Calculated properties

crystal  system  functional  remark  net Ir growth per cycle at 300 °C [atoms/nm²]
O<sub>2</sub>-based thermal ALD of iridium from [Ir(η⁵-C5H5)(1,5-COD)] on Ir(100)  doses: 10 Pa for 2 s then 100 Pa for 10 s, with 5 s purges, cod: 1,5-cyclooctadiene  a mean-field microkinetic model on rev-vdW-DF2 (worse than guessing on published processes)  this model missed its lab check; the model has no sink for the precursor's carbon, so any that stays limits growth; self-limited growth  1.9